{"formula": "BiSbTe₃", "sg": "R3m", "xc": "r2SCAN+rVV10", "total magnetic moment per atom [Bohr magnetons per atom]": 0.00}